First-principles data

Calculations on ZrTiSe₆ (space group Pm) with rVV10 yield a bulk modulus of 36 GPa.

Calculations on HfRhNiCu (space group Pmmm) with MS-PBEl yield a formation energy of -0.57 eV per atom.